rhombohedral Fe3S8 in R-3 was studied in r²SCAN, where its magnetic moment per atom equals 0.18 μB per atom.